DFT results

Within DFT (r2SCAN), one impact of a neutral 5 eV H atom on clean (-111) surface of monoclinic HfO$_2$ (incident along the normal, aimed at a point 0.1 Å from the highest Hf atom, on a line that passes 1.69 Å from O at the top and 0.10 Å from Hf 0.9 Å below the top, slab at 0 K, at the moment of the greatest force on the projectile) (remark: not checked against measurements; one trajectory, not a mean) is found to have a relative potential energy (reference: substrate at rest, projectile far from the surface) of 4.91 eV.